First-principles data

* fluorinated β-Ga2O3(010), with 11.6 F per nm², ligand transfer F* + SiBr4 → Br* + SiFBr3, which hands Br to a top Ga atom (originally bonded to 3 F and 2 O), 1.37 nm² cell: r²SCAN+rVV10 (remark: the surface is metastable, as it has a lower form) Br-Ga distance of the newly formed bond in the product 2.47 Å
* amorphous Al2O3 surface bearing 7.2 OH groups per nm², reaction Mo(C6H6)2 → Mo(C6H6)* + C6H6 at a full inhibitor layer of acetylacetone (enol) (bound by Hacac + OH* → C5H7O2* + H2O; 3.6 per nm²), less one molecule per cell,, 1.11 nm² cell, gas at 10 Pa: transition-state theory on optB88-vdW//r²SCAN+rVV10 (remark: not checked against measurements; a lower path may exist; from a constrained structure, not a true saddle; one patch of a glass that a learned potential made; the constraint may raise the top; the slab has a lower form; the true top may be higher; with estimated vibrations) log10(k/s⁻¹) from the adsorbed state at 250 °C -7.9